Calculated properties

According to r2SCAN+rVV10, a surface Cu atom (bonded to 9 Cu, and to N of the adsorbate; level with the adsorbate-free surface's top heavy atom) beside intact adsorbed Co(CO)3(NO) on bare Cu(111) (coverage 1.14 per nm²) has a minimum bond distance r<sub>min</sub>(Cu–Cu) of 2.49 angstrom, a longest Cu–Cu bond of 2.64 angstrom and a Cu(surface)-N(adsorbate) bond distance of 1.96 angstrom.